## vacant O site near the interface of SiO2 on both polar faces of GaN, interface 1, GaN (0001) (Ga face)/amorphous SiO2, d = 3.6 Å into the SiO2, site bonded to 2 Si atoms
HSE results
remark: one site in one model; a nearby site is lower; a lower state of another sort isn't counted; not converged with the cell's size; this method missed its lab check
(+2/0) charge transition level above the VBM of GaN: 2.37 eV
E_CBM(GaN) − ε(+2/0): 0.84 eV
+2/0 CTL referenced to the VBM of amorphous SiO2: 3.43 eV
trap level (+2/0) below EC of a-SiO2: 4.04 eV

## oxygen vacancy near the Al2O3/GaN(0001) interface, interface 1, GaN (0001) (Ga face)/amorphous Al2O3, d = 0.8 Å into the Al2O3
r²SCAN results
remark: one site in one model; a metastable level in HSE06; the same calculation in HSE06 missed its lab check
(+1/0) charge transition level above the VBM of GaN: 1.30 eV